Calculated properties

MACE-MPA-0 (machine-learned potential) predicts that Pb6SiSe8 (F-43m) (remark: without LO-TO splitting) has a highest Γ-point phonon frequency of 384 cm⁻¹.